We ran r2SCAN with HSE06 band edges on AlGaN2 (10-10) covered by RhGe (remark: this method failed its lab check) and found that its Schottky barrier height for electrons is 1.50 eV and its Schottky barrier height for holes is 2.68 eV.

When the MgF2 (100)/Ti (10-10) interface is calculated with r2SCAN+rVV10 (remark: this method missed its lab check), the out-of-plane static dielectric constant of the film is 5.37.